silanol-terminated SiO<sub>2</sub> (α-cristobalite, (101) face) with 4.9 single ≡Si–OH sites per nm², C atom (in C10H23MoN3; bonded to N and 3 C; one of 2 alike) of the adsorbed product of the step O-Mo(NtBu)2(NMe2)* + O → O-Mo(NtBu)2(NMeCH2)* + OH (earlier: Mo(NtBu)2(NMe2)2 binds at O-H and loses NMe2 as HNMe2), coverage 0.61 per nm² by r2SCAN+rVV10 (remark: the product may have lower forms) → C-N bond distance 1.45 Å, carbon–carbon bond length 1.53 Å, Δz above the uppermost heavy atom of the adsorbate-free surface 2.5 Å